Task: estimate the r2SCAN result for W substituting for Bi in La3BiO in R-3m (1 in 7).
Answer: substitution energy E_sub 3.71 eV

Q: What does r2SCAN+rVV10 give for a Ta-on-Ti substitution (Ta_Ti) (15-fold site) in Ti2Nb4Co7 in R3m (1 out of 8) (remark: doubtful: it includes the strain energy of another functional's geometry)?
A: The substitution energy E_sub is 0.16 eV.

Task: estimate the PBEsol result for an Au-on-Zn substitution (Au_Zn) in AgCuZnSnTe4 in I-4 (1 out of 5).
Answer: substitution energy E_sub 0.78 eV

Q: What does GAM give for Pb substituting for Li in Na2LiRhH6 in Fm-3m (1 in 4) (remark: doubtful)?
A: The substitution energy E_sub is 3.27 eV.

Q: What does rVV10 give for a P-on-S substitution (P_S) (site 4 of 5) in ordered ZrSnS2.5Se1.5 in P3m1 (1 out of 20)?
A: The substitution energy E_sub is 2.60 eV.

Q: What does LDA give for Sn substituting for P in IrPTe in Pbca (1 in 8) (remark: doubtful: it includes the strain energy of another functional's geometry)?
A: The substitution energy E_sub is 1.64 eV.

Q: What does N12 give for a W-on-Bi substitution (W_Bi) in Sr2LuBiO6 in R-3 (1 out of 4)?
A: The substitution energy E_sub is -4.64 eV.

Task: estimate the r2SCAN+D3(BJ) result for a Cl-on-Se substitution (Cl_Se) (6-fold site) in rhombohedral Bi2Se3 in R-3m (1 out of 21).
Answer: substitution energy E_sub -0.22 eV

Q: What does HSE06 give for Cu substituting for Cd in CdSiP2 in I-42d (1 in 8) (remark: doubtful: it includes the strain energy of another functional's geometry)?
A: The substitution energy E_sub is 1.19 eV.

Task: estimate the r2SCAN+rVV10 result for a Ge-on-Ga substitution (Ge_Ga) in ordered AgGaS1.5Te0.5 in C2 (1 out of 8) (remark: doubtful: it includes the strain energy of another functional's geometry).
Answer: substitution energy E_sub 2.04 eV

Task: estimate the r2SCAN-L result for a Ta-on-W substitution (Ta_W) in WCrCo2 in P4/mmm (1 out of 8) (remark: doubtful: it includes the strain energy of another functional's geometry).
Answer: substitution energy E_sub -0.34 eV

Q: What does r2SCAN give for a Na-on-vanadium substitution (Na_V) in orthorhombic V2O5 in Pmmn (1 out of 8) (remark: doubtful: it includes the strain energy of another functional's geometry)?
A: The substitution energy E_sub is 7.34 eV.

Task: estimate the r2SCAN+rVV10+SOC result for a Pb-on-In substitution (Pb_In) (site 2 of 4) in In4Ga3P3Sb4 in P1 (1 out of 8) (remark: doubtful: it includes the strain energy of another functional's geometry).
Answer: substitution energy E_sub 1.22 eV

Task: estimate the PET-OMat-S (machine-learned potential) result for a Li-on-Mg substitution (Li_Mg) (site 2 of 2) in ordered Mg0.75Zn0.25O in C2/c (1 out of 12).
Answer: substitution energy E_sub 2.36 eV

Q: What does MACE-MPA-0 (machine-learned potential) give for Al substituting for Si in Mn2FeSi in I4/mmm (1 in 8)?
A: The substitution energy E_sub is 0.64 eV.

Q: What does r2SCAN give for a Ge-on-Pd substitution (Ge_Pd) in orthorhombic PdSi (1 out of 16)?
A: The substitution energy E_sub is 3.28 eV.

Q: What does PBEsol give for an O-on-S substitution (O_S) (6-fold site) in Nb3S4 in P6_3/m (1 out of 16)?
A: The substitution energy E_sub is -0.50 eV.

Q: What does rMS-RPBEl give for an Au-on-Cu substitution (Au_Cu) in chalcostibite CuSbS2 (1 out of 8) (remark: doubtful: it includes the strain energy of another functional's geometry)?
A: The substitution energy E_sub is 0.92 eV.

Q: What does HSE06 give for a Re-on-Hf substitution (Re_Hf) (10-fold site) in Hf3Te2 in I4/mmm (1 out of 15) (remark: doubtful: it includes the strain energy of another functional's geometry)?
A: The substitution energy E_sub is 0.50 eV.

Task: estimate the TM result for an I-on-S substitution (I_S) in Hf2S in P6_3/mmc (1 out of 8) (remark: doubtful: it includes the strain energy of another functional's geometry).
Answer: substitution energy E_sub 3.68 eV

Task: estimate the SevenNet-l3i5 (machine-learned potential) result for a P-on-O substitution (P_O) in Y4In2O in P2_1/m (1 out of 4).
Answer: substitution energy E_sub 3.77 eV

Task: estimate the r2SCAN+rVV10 result for Te substituting for S (site 4 of 7) in Mg2Zn6S7Se in P3m1 (1 in 21).
Answer: substitution energy E_sub 1.27 eV

Q: What does PET-OMat-S (machine-learned potential) give for a Cu-on-Au substitution (Cu_Au) in Ba5Au2Ga in Fmmm (1 out of 8)?
A: The substitution energy E_sub is 1.48 eV.

Task: estimate the r2SCAN result for Zn substituting for Ga in GaAlB2As4 in Amm2 (1 in 4).
Answer: substitution energy E_sub 0.40 eV

Task: estimate the LDA result for Ta substituting for Fe in rhombohedral BiFeO3 in R3c (1 in 6) (remark: doubtful: it includes the strain energy of another functional's geometry).
Answer: substitution energy E_sub -4.05 eV

Task: estimate the HSE06 result for a Hg-on-Zn substitution (Hg_Zn) (site 1 of 2) in ordered Mg0.5Zn0.5O in Pmma (1 out of 8).
Answer: substitution energy E_sub 3.92 eV

Q: What does HSE06 give for a Sb-on-P substitution (Sb_P) in ordered BeGe0.5Si0.5P2 in I-4 (1 out of 16) (remark: doubtful: it includes the strain energy of another functional's geometry)?
A: The substitution energy E_sub is 1.43 eV.

Q: What does r2SCAN+D4 give for a P-on-Se substitution (P_Se) in ordered Mg0.25Cd0.75Se in P-43m (1 out of 16)?
A: The substitution energy E_sub is 2.63 eV.

Q: What does MACE-MPA-0 (machine-learned potential) give for a Li-on-In substitution (Li_In) in L12 Ag3In (1 out of 8)?
A: The substitution energy E_sub is -0.49 eV.

Q: What does PBEsol give for a Cu-on-Ag substitution (Cu_Ag) (site 2 of 2) in Ag3SnSe4 in I-42m (1 out of 12)?
A: The substitution energy E_sub is -0.29 eV.

Q: What does PET-MAD-S 1.6 (machine-learned potential) give for a Ga-on-W substitution (Ga_W) (next to 6 Se) in TaWSSe3 in P3m1 (1 out of 6) (remark: doubtful: it includes the strain energy of another functional's geometry)?
A: The substitution energy E_sub is 2.79 eV.

Task: estimate the HSE06 result for a Mo-on-Pd substitution (Mo_Pd) in PdSe2 in Pa-3 (1 out of 8).
Answer: substitution energy E_sub -0.08 eV